Relaxed structures from a DFT study of SiMe3Cl adsorbed on bare NiO(100)

They can include metastable forms and reference structures, such as a clean host or a free molecule. Learned potentials proposed many of the starting structures, and made any amorphous part.

A slab (C3ClH9Ni48O48Si), relaxed in r2SCAN+rVV10 with the first 32 atoms held:
110
Lattice="11.7369 0 0 0 11.7369 0 0 0 25" pbc="T T F"
O 1.479 1.464 5
O 4.413 1.464 5
O 7.348 1.464 5
O 10.282 1.464 5
Ni 0.016 2.931 5.016
Ni 2.951 2.931 5.016
Ni 5.885 2.931 5.016
Ni 8.819 2.931 5.016
O 1.479 4.398 5
O 4.413 4.398 5
O 7.348 4.398 5
O 10.282 4.398 5
Ni 0.016 5.865 5.016
Ni 2.951 5.865 5.016
Ni 5.885 5.865 5.016
Ni 8.819 5.865 5.016
O 1.479 7.332 5
O 4.413 7.332 5
O 7.348 7.332 5
O 10.282 7.332 5
Ni 0.016 8.799 5.016
Ni 2.951 8.799 5.016
Ni 5.885 8.799 5.016
Ni 8.819 8.799 5.016
O 1.479 10.266 5
O 4.413 10.266 5
O 7.348 10.266 5
O 10.282 10.266 5
Ni 0.016 11.733 5.016
Ni 2.951 11.733 5.016
Ni 5.885 11.733 5.016
Ni 8.819 11.733 5.016
Ni 1.466 1.466 7.058
Ni 4.394 1.466 7.058
Ni 7.332 1.463 7.058
Ni 10.267 1.463 7.059
O 2.929 2.932 7.08
O 5.868 2.932 7.058
O 8.799 2.931 7.059
O 11.729 2.931 7.058
Ni 1.466 4.395 7.06
Ni 4.393 4.395 7.064
Ni 7.332 4.397 7.058
Ni 10.267 4.397 7.059
O 2.931 5.868 7.063
O 5.867 5.866 7.056
O 8.799 5.865 7.059
O 11.73 5.867 7.056
Ni 1.463 7.332 7.057
Ni 4.398 7.332 7.058
Ni 7.333 7.332 7.058
Ni 10.266 7.332 7.058
O 2.932 8.799 7.058
O 5.867 8.799 7.058
O 8.799 8.799 7.059
O 11.732 8.8 7.058
Ni 1.463 10.266 7.058
Ni 4.398 10.266 7.058
Ni 7.333 10.266 7.058
Ni 10.266 10.266 7.058
O 2.931 11.729 7.057
O 5.869 11.731 7.056
O 8.799 11.733 7.059
O 11.731 11.73 7.056
O 1.435 1.447 9.101
O 4.398 1.448 9.098
O 7.32 1.464 9.12
O 10.249 1.464 9.119
Ni 5.844 2.922 9.095
Ni 8.782 2.929 9.101
Ni 11.719 2.93 9.1
O 1.433 4.41 9.109
O 4.396 4.408 9.118
O 7.317 4.397 9.121
O 10.249 4.397 9.12
Ni 2.906 5.865 9.107
Ni 5.853 5.869 9.089
Ni 8.782 5.864 9.101
Ni 11.71 5.865 9.095
O 1.445 7.338 9.117
O 4.39 7.338 9.117
O 7.319 7.332 9.122
O 10.25 7.332 9.121
Ni 2.909 8.802 9.098
Ni 5.848 8.803 9.098
Ni 8.781 8.8 9.101
Ni 11.713 8.8 9.1
O 1.449 10.264 9.119
O 4.382 10.263 9.119
O 7.319 10.265 9.121
O 10.25 10.265 9.12
Ni 2.912 11.733 9.097
Ni 5.847 11.731 9.097
Ni 8.781 11.734 9.101
Ni 11.713 11.733 9.098
Ni 2.915 2.925 9.178
H 3.777 6.289 11.201
H 5.9 4.211 11.35
H 2.121 5.73 11.569
Cl 2.816 2.692 11.679
C 3.125 5.874 11.98
C 5.623 4.069 12.4
H 5.958 3.077 12.711
Si 3.799 4.279 12.663
H 3.05 6.635 12.762
H 6.176 4.81 12.986
C 3.34 4.057 14.451
H 2.261 4.137 14.594
H 3.66 3.082 14.823
H 3.82 4.827 15.061

A slab (C3ClH9Ni48O48Si), relaxed in r2SCAN+rVV10 with the first 32 atoms held:
110
Lattice="11.7369 0 0 0 11.7369 0 0 0 25" pbc="T T F"
O 1.479 1.464 5
O 4.413 1.464 5
O 7.348 1.464 5
O 10.282 1.464 5
Ni 0.016 2.931 5.016
Ni 2.951 2.931 5.016
Ni 5.885 2.931 5.016
Ni 8.819 2.931 5.016
O 1.479 4.398 5
O 4.413 4.398 5
O 7.348 4.398 5
O 10.282 4.398 5
Ni 0.016 5.865 5.016
Ni 2.951 5.865 5.016
Ni 5.885 5.865 5.016
Ni 8.819 5.865 5.016
O 1.479 7.332 5
O 4.413 7.332 5
O 7.348 7.332 5
O 10.282 7.332 5
Ni 0.016 8.799 5.016
Ni 2.951 8.799 5.016
Ni 5.885 8.799 5.016
Ni 8.819 8.799 5.016
O 1.479 10.266 5
O 4.413 10.266 5
O 7.348 10.266 5
O 10.282 10.266 5
Ni 0.016 11.733 5.016
Ni 2.951 11.733 5.016
Ni 5.885 11.733 5.016
Ni 8.819 11.733 5.016
Ni 1.463 1.463 7.057
Ni 4.4 1.466 7.061
Ni 7.329 1.466 7.06
Ni 10.266 1.463 7.058
O 2.927 2.931 7.063
O 5.861 2.931 7.08
O 8.803 2.931 7.057
O 11.733 2.931 7.058
Ni 1.463 4.398 7.056
Ni 4.4 4.394 7.063
Ni 7.329 4.395 7.058
Ni 10.266 4.398 7.058
O 2.93 5.867 7.055
O 5.864 5.869 7.058
O 8.802 5.868 7.056
O 11.733 5.867 7.058
Ni 1.463 7.333 7.058
Ni 4.398 7.332 7.058
Ni 7.332 7.332 7.058
Ni 10.266 7.333 7.058
O 2.93 8.799 7.059
O 5.865 8.799 7.059
O 8.799 8.799 7.059
O 11.734 8.799 7.059
Ni 1.463 10.266 7.058
Ni 4.398 10.266 7.058
Ni 7.332 10.267 7.059
Ni 10.266 10.266 7.058
O 2.929 11.73 7.056
O 5.865 11.729 7.058
O 8.801 11.731 7.057
O 11.733 11.732 7.058
O 4.371 1.447 9.109
O 1.442 1.459 9.115
O 7.332 1.451 9.103
O 10.253 1.464 9.119
Ni 2.913 2.925 9.108
Ni 8.779 2.931 9.097
Ni 11.711 2.929 9.098
O 1.441 4.405 9.116
O 4.372 4.412 9.118
O 7.332 4.413 9.099
O 10.253 4.397 9.119
Ni 2.906 5.871 9.089
Ni 5.854 5.863 9.095
Ni 8.781 5.866 9.098
Ni 11.71 5.867 9.098
O 1.448 7.334 9.121
O 4.383 7.332 9.121
O 7.316 7.334 9.12
O 10.251 7.334 9.121
Ni 2.911 8.8 9.101
Ni 5.846 8.8 9.101
Ni 8.779 8.8 9.101
Ni 11.713 8.8 9.101
O 1.447 10.264 9.121
O 4.383 10.263 9.12
O 7.316 10.264 9.119
O 10.251 10.265 9.12
Ni 2.91 11.729 9.094
Ni 5.846 11.735 9.1
Ni 8.78 11.732 9.098
Ni 11.712 11.733 9.099
Ni 5.855 2.93 9.179
H 2.454 3.752 11.196
H 4.52 5.887 11.366
H 3.068 2.099 11.496
Cl 6.081 2.843 11.686
C 2.889 3.081 11.947
C 4.631 5.61 12.419
H 2.128 2.946 12.722
Si 4.46 3.779 12.661
H 5.6 5.97 12.768
H 3.853 6.137 12.98
C 4.663 3.3 14.446
H 4.601 2.217 14.571
H 5.625 3.632 14.839
H 3.874 3.756 15.05

A slab (C3ClH9Ni48O48Si), relaxed in r2SCAN+rVV10 with the first 32 atoms held:
110
Lattice="11.7369 0 0 0 11.7369 0 0 0 25" pbc="T T F"
O 1.479 1.464 5
O 4.413 1.464 5
O 7.348 1.464 5
O 10.282 1.464 5
Ni 0.016 2.931 5.016
Ni 2.951 2.931 5.016
Ni 5.885 2.931 5.016
Ni 8.819 2.931 5.016
O 1.479 4.398 5
O 4.413 4.398 5
O 7.348 4.398 5
O 10.282 4.398 5
Ni 0.016 5.865 5.016
Ni 2.951 5.865 5.016
Ni 5.885 5.865 5.016
Ni 8.819 5.865 5.016
O 1.479 7.332 5
O 4.413 7.332 5
O 7.348 7.332 5
O 10.282 7.332 5
Ni 0.016 8.799 5.016
Ni 2.951 8.799 5.016
Ni 5.885 8.799 5.016
Ni 8.819 8.799 5.016
O 1.479 10.266 5
O 4.413 10.266 5
O 7.348 10.266 5
O 10.282 10.266 5
Ni 0.016 11.733 5.016
Ni 2.951 11.733 5.016
Ni 5.885 11.733 5.016
Ni 8.819 11.733 5.016
Ni 1.464 1.464 7.058
Ni 4.398 1.463 7.058
Ni 7.331 1.463 7.058
Ni 10.266 1.463 7.057
O 2.934 2.928 7.057
O 5.865 2.93 7.058
O 8.798 2.929 7.054
O 11.733 2.927 7.059
Ni 1.461 4.401 7.059
Ni 4.397 4.398 7.058
Ni 7.332 4.398 7.057
Ni 10.27 4.401 7.062
O 2.935 5.865 7.058
O 5.865 5.865 7.059
O 8.795 5.864 7.06
O 11.73 5.864 7.08
Ni 1.461 7.33 7.059
Ni 4.397 7.332 7.058
Ni 7.332 7.332 7.059
Ni 10.269 7.33 7.059
O 2.934 8.802 7.056
O 5.865 8.8 7.059
O 8.796 8.802 7.056
O 11.734 8.803 7.058
Ni 1.464 10.266 7.058
Ni 4.398 10.266 7.058
Ni 7.332 10.266 7.059
Ni 10.266 10.266 7.058
O 2.931 11.733 7.059
O 5.865 11.734 7.059
O 8.798 11.733 7.059
O 11.734 11.734 7.059
O 1.448 1.461 9.121
O 4.383 1.462 9.121
O 7.316 1.462 9.121
O 10.248 1.461 9.118
Ni 2.914 2.93 9.097
Ni 5.843 2.93 9.099
Ni 8.774 2.925 9.087
Ni 11.722 2.933 9.098
O 1.463 4.384 9.103
O 4.386 4.399 9.12
O 7.314 4.394 9.117
O 10.239 4.385 9.116
Ni 2.911 5.865 9.099
Ni 5.845 5.866 9.1
Ni 8.785 5.872 9.1
O 1.464 7.347 9.101
O 4.385 7.331 9.119
O 7.314 7.332 9.121
O 10.238 7.347 9.104
Ni 2.913 8.801 9.098
Ni 5.845 8.799 9.101
Ni 8.78 8.801 9.098
Ni 11.714 8.798 9.099
O 1.448 10.269 9.119
O 4.383 10.267 9.12
O 7.316 10.267 9.121
O 10.252 10.269 9.12
Ni 2.911 11.732 9.101
Ni 5.844 11.732 9.101
Ni 8.779 11.731 9.1
Ni 11.715 11.732 9.1
Ni 11.723 5.868 9.178
H 8.544 4.83 11.249
H 10.616 2.741 11.271
Cl 0.184 6.047 11.666
H 8.759 6.367 12.115
C 8.848 5.281 12.199
H 0.344 2.873 12.266
C 10.999 3.028 12.256
Si 10.572 4.784 12.685
H 10.558 2.341 12.984
H 8.129 4.947 12.953
C 10.897 5.138 14.481
H 0.193 4.909 14.747
H 10.711 6.187 14.717
H 10.243 4.528 15.11
